Computed values

1. monoclinic ZrScTlS₆ [C2/m, No. 12]: r2SCAN+rVV10 average sound velocity vm 2.72 km s⁻¹, max. P-wave velocity VP over all directions 5.29 km s⁻¹, lowest elastic wave velocity along any direction 1.99 km s⁻¹, longitudinal acoustic impedance of the polycrystalline aggregate 20.0 MRayl, minimum lattice thermal conductivity at 300 K (Cahill model) 0.63 W/(m K)
2. orthorhombic NaH₄BO₄ [Pba2, No. 32]: r2SCAN+rVV10 average sound velocity vm 2.96 km s⁻¹, max. P-wave velocity VP over all directions 6.55 km s⁻¹, lowest elastic wave velocity along any direction 1.42 km s⁻¹, longitudinal acoustic impedance of the polycrystalline aggregate 11.2 MRayl, minimum lattice thermal conductivity at 300 K (Cahill model) 1.26 W/(m K)